{"formula": "BiTi2WZr4", "sg": "Amm2", "xc": "vdW-DF", "remark": "doubtful: it includes the strain energy of another functional's geometry", "heat of formation [eV/atom]": 0.05}
{"formula": "Lu2Fe2O3Se2", "sg": "I4/mmm", "xc": "HSE06", "remark": "doubtful: it includes the strain energy of another functional's geometry", "heat of formation [eV/atom]": -2.18}
{"formula": "Ag12AuIn3", "sg": "Fmm2", "xc": "PET-MAD-S 1.6 (machine-learned potential)", "heat of formation [eV/atom]": -0.04}
{"formula": "CIn2S", "sg": "P-4m2", "xc": "AM05", "remark": "doubtful: it includes the strain energy of another functional's geometry", "heat of formation [eV/atom]": 0.21}
{"formula": "Li2PbGeS3Se", "sg": "Cmm2", "case": "Cm order with 44% unlike pairs", "xc": "HSE06", "heat of formation [eV/atom]": -0.87}
{"formula": "BaBiY", "sg": "I4/mmm", "xc": "GGA-PBEsol", "heat of formation [eV/atom]": -0.75}
{"formula": "4Hc-TaSe2", "sg": "P63mc", "xc": "r2SCAN+D3(BJ)", "heat of formation [eV/atom]": -0.94}
{"formula": "Au2In5SbSn", "sg": "Imm2", "xc": "GGA-PBEsol", "heat of formation [eV/atom]": -0.10}
{"formula": "Cr7Si", "sg": "Pm-3", "xc": "MACE-MPA-0 (machine-learned potential)", "heat of formation [eV/atom]": -0.11}
{"formula": "BaBiK", "sg": "F-43m", "xc": "HSE06", "heat of formation [eV/atom]": -0.82}
{"formula": "ScTi2FeO6", "sg": "R3", "xc": "r²SCAN", "heat of formation [eV/atom]": -3.04}
{"formula": "Cd2O6Sn3Zn", "sg": "P4mm", "xc": "r²SCAN", "remark": "doubtful: it includes the strain energy of another functional's geometry", "heat of formation [eV/atom]": -1.18}